First-principles data

r²SCAN run on Rb2IBrF2 (space group Cmcm) finished: E_f = -2.03 eV/atom
HSE06 run on HfRuPdGa(1 0 0) surface (space group I-4m2), 4.2 Å thick (remark: doubtful: it includes the strain energy of another functional's geometry) finished: E_surf = 1.84 J m⁻²
SevenNet-l3i5 (machine-learned potential) run on Ga2Al3N4P (space group I-4m2) (remark: doubtful: it relaxed to a cell whose proportions differ from the given one's by over 8%) finished: compression modulus = 144 GPa
MS-B86bl run on Mg4In3Ga2 (space group C2/m), (100) surface, 9.2 Å film (remark: doubtful) finished: DOS near E_F (about ±0.2 eV) = 0.481 states/eV per atom
r²SCAN run on D011 NiAl3(0 0 1) surface, 12.0 Å thick finished: WF = 4.24 eV
PBEsol run on Au3Ag2 (space group I4/mmm), (110) surface, 6.1 Å film (remark: doubtful) finished: DOS near E_F (about ±0.2 eV) = 0.289 states/eV per atom
r²SCAN run on In5Al2N2P5 (space group Imm2), neutral In(Al) defect (next to 4 P), 28-atom supercell finished: computed energy separation between the highest filled and lowest empty states = 0.179 eV
PET-OMat-S (machine-learned potential) run on Ti2Nb2MoNi (space group P4mm) finished: volume per atom = 16.0 Å^3/atom